Calculated properties

We ran DD-RSH-CAM on Sb_Ta in LiNbO3-type lithium metatantalate and found that its closest antimony–oxygen distance, charge state +2 is 1.88 angstrom, its Δr(Sb) from the lattice site, q = +2 is 0.17 angstrom, its closest antimony–oxygen distance, charge state +1 is 1.92 angstrom, its Δr(Sb) from the lattice site, q = +1 is 0.20 angstrom, its closest antimony–oxygen distance, charge state 0 is 1.94 angstrom and its Δr(Sb) from the lattice site, q = 0 is 0.06 angstrom.

We ran DD-RSH-CAM on Sb on Ti's site in tetragonal BaTiO3 in P4mm (remark: the perfect host is probably unstable at 0 K) and found that its closest antimony–oxygen distance, charge state +1 is 1.96 angstrom, its Δr(Sb) from the lattice site, q = +1 is 0.15 angstrom, its closest antimony–oxygen distance, charge state 0 is 1.96 angstrom, its Δr(Sb) from the lattice site, q = 0 is 0.14 angstrom, its closest antimony–oxygen distance, charge state -1 is 1.98 angstrom and its Δr(Sb) from the lattice site, q = -1 is 0.03 angstrom.

When Sb_Dy in C-type dysprosium(III) oxide (Wyckoff 8a site, 6-fold coordinated by O, mean neighbour distance 2.28 Å) is calculated with HSE06, the closest antimony–oxygen distance, charge state +2 is 2.01 angstrom, the Δr(Sb) from the lattice site, q = +2 is 0.00 angstrom, the closest antimony–oxygen distance, charge state 0 is 2.09 angstrom, the Δr(Sb) from the lattice site, q = 0 is 0.07 angstrom, the closest antimony–oxygen distance, charge state -2 is 2.23 angstrom and the Δr(Sb) from the lattice site, q = -2 is 0.83 angstrom.

We ran HSE06 on Sb_Zr in lead zirconate titanate 50/50 in R3m (remark: this charge state isn't settled) and found that its closest antimony–oxygen distance, charge state +1 is 1.95 angstrom, its Δr(Sb) from the lattice site, q = +1 is 0.17 angstrom, its closest antimony–oxygen distance, charge state -1 is 1.99 angstrom and its Δr(Sb) from the lattice site, q = -1 is 0.28 angstrom.

When Sb_Sn in dizinc stannate in P4122 is calculated with DD-RSH-CAM, the closest antimony–oxygen distance, charge state +1 is 1.95 angstrom and the Δr(Sb) from the lattice site, q = +1 is 0.02 angstrom.

When Sb_In in IGZO in R3m is calculated with DD-RSH-CAM (remark: this charge state isn't settled), the closest antimony–oxygen distance, charge state +2 is 2.00 angstrom, the Δr(Sb) from the lattice site, q = +2 is 0.01 angstrom, the closest antimony–oxygen distance, charge state 0 is 2.21 angstrom and the Δr(Sb) from the lattice site, q = 0 is 0.11 angstrom.

When Sb_Ga in beta-gallia in C2/m (Wyckoff position 4i, 6-fold coordinated by O, average bond length 2.00 Å) is calculated with HSE06, the closest antimony–oxygen distance, charge state +2 is 1.95 angstrom, the Δr(Sb) from the lattice site, q = +2 is 0.03 angstrom, the closest antimony–oxygen distance, charge state 0 is 2.17 angstrom and the Δr(Sb) from the lattice site, q = 0 is 0.14 angstrom.

We ran r²SCAN on Sb_Ta in ferroelectric SBT (remark: this charge state isn't settled) and found that its closest antimony–oxygen distance, charge state +2 is 1.89 angstrom, its Δr(Sb) from the lattice site, q = +2 is 0.27 angstrom, its closest antimony–oxygen distance, charge state 0 is 1.93 angstrom, its Δr(Sb) from the lattice site, q = 0 is 0.05 angstrom, its closest antimony–oxygen distance, charge state -2 is 2.04 angstrom and its Δr(Sb) from the lattice site, q = -2 is 0.13 angstrom.